DFT results

C12H8CuN5S2 (P-1) / r2SCAN+rVV10 shifted to the HSE06 gap / long-wavelength index of refraction 1.90 / high-frequency dielectric constant 3.60 / index of refraction n for 589 nm light 1.96 / zero-frequency electronic birefringence Δn(0) 0.232 / refractive-index anisotropy at 589 nm 0.251 / Abbe's number 18